monoclinic HfO2 (space group P21/c), C on O's site next to S on O's site, in its lowest form at each charge by r²SCAN (remark: not checked against measurements) => relaxation volume (charge +1, Fermi level at the valence band top) 5.6 Å³, relaxation volume (charge +1, Fermi level at the conduction band bottom) 6.5 Å³
zinc-blende InP (space group F-43m), Cd on In's site next to P on In's site, in its lowest form at each charge by DD-r2SCAN => relaxation volume (charge +1, Fermi level at the valence band top) -15.6 Å³, relaxation volume (charge +1, Fermi level at the conduction band bottom) -1.6 Å³, slope of the formation energy with tensile biaxial strain in the (001) plane (charge +1, Fermi level at the valence band top, minimum over orientations) 53 meV/%, slope of the formation energy with tensile biaxial strain in the (001) plane (charge +1, Fermi level at the valence band top, maximum over orientations) 68 meV/%, slope of the formation energy with tensile strain under uniaxial stress along [110] (charge +1, Fermi level at the valence band top, minimum over orientations) 24 meV/%, slope of the formation energy with tensile strain under uniaxial stress along [110] (charge +1, Fermi level at the valence band top, maximum over orientations) 34 meV/%